formula & space group & functional & electron band mass [m_e] \\
\hline
LuCoH6 & R-3m & WC & 0.64 \\